First-principles data

The (110) surface of TiW3 [Fm-3m] was studied in r2SCAN, where its surface energy equals 3.0 J/m².

Within HSE06+D3, CuGa2AsSe2 [I-4m2] is found to have a net moment of 0.0 μB per atom.

Zn2Mn3O8 [P4_332] was studied in r2SCAN, where its theoretical least direct gap equals 2.10 eV.

KCuTiTe3 [P2_1/m] was studied in HSE06, where its theoretical band gap equals 0.2 eV.

Within r2SCAN, Sc2Se5O13 [P-1] is found to have a volume of 14 Å³ per atom.

Within PBEsol, Sc5Ti3N8 [R-3m] is found to have a density of 4.83 g/cm³, an energy above competing phases of 3 meV/atom and a states at Fermi level of 0.26 per eV per atom.

LuScN2 [R-3m] was studied in r2SCAN, where its energy of formation equals -2.1 eV per atom.

Within r2SCAN, ScMoO2 [P2/c] is found to have a volume of 13 Å³ per atom.

stannite-type CuZn2GaS4 was studied in r2SCAN, where its net moment equals 0.0 μB per atom.

K2PdAs2 [Cmcm] was studied in r²SCAN+rVV10, where its volume equals 27 Å³ per atom.

Within r2SCAN, Sn7SiO16 [Immm] is found to have a density of 6.68 g/cm³, an energy above competing phases of 71 meV/atom and a cohesive energy of 4.94 eV/atom.

Ba3ScSb3 [P2_1/c] was studied in HSE06 with spin-orbit coupling, where its theoretical band gap equals 1.6 eV.